First-principles data

Q: What does PBEsol give for Zr₃Pt₃ZnAl₂ (Amm2)?
A: The computed band-gap energy is 0.00 eV.

Task: estimate the HSE06 result for the Zr₄CN (110) surface (I4₁md) (8.1 Å thick film).
Answer: computed band-gap energy 0.00 eV

Q: What does sX-LDA give for a two-dimensional crystal of Sn₃TeSe₈ (R-3m) (1L)?
A: The computed band-gap energy is 0.68 eV.

Q: What does HSE06 give for the BaAg₃Sn (100) surface (I4mm) (7.4 Å thick film)?
A: The computed band-gap energy is 0.00 eV.

Task: estimate the r2SCAN result for MnCoAlB₂ (Amm2).
Answer: computed band-gap energy 0.00 eV

Q: What does r2SCAN give for the Au₄Al (001) surface (P2₁3) (10.4 Å thick film)?
A: The computed band-gap energy is 0.00 eV.
Experiment gives bulk Au4Al (P213) a band gap of 0 eV (a metal, no gap).

Q: What does HISS give for Hf₆VAs₂ (P-62m)?
A: The computed band-gap energy is 0.00 eV.

Q: What does HSEsol+SOC give for the ScZrZn₂ (110) surface (P4/mmm) (11.5 Å thick film)?
A: The computed band-gap energy is 0.00 eV.

Task: estimate the HSE06 result for the Cs₂InCrI₆ (110) surface (Fm-3m) (16.6 Å thick film) (remark: not the ground state).
Answer: computed band-gap energy 1.26 eV

Q: What does r2SCAN+rVV10 give for the ZrCoC (10-10) surface (P-62m) (20.6 Å thick film)?
A: The computed band-gap energy is 0.00 eV.

Task: estimate the r2SCAN result for the Hf₄InC₂As (11-20) surface (P-6m2) (8.3 Å thick film).
Answer: computed band-gap energy 0.00 eV

Q: What does HISS give for the Ti₄Mo (100) surface (I4/m) (3.6 Å thick film)?
A: The computed band-gap energy is 0.00 eV.